Computed values

Sb₄S₅ (P2₁, no. 4), at 3 GPa
functional: optB86b-vdW
calculated direct band gap: 1.148 eV